Task: estimate the PBEsol result for the (001) surface of Si with 2 B, 1 P and 2 H introduced and 2 host Si taken out (structure ID 35294e).
Answer: E − E_start -1.87 eV

Q: What does r²SCAN give for HfO2: the (−111) surface of monoclinic HfO2 with 2 F and 2 H added, and 1 O removed, structure ead333?
A: The E − E_start is -3.33 eV.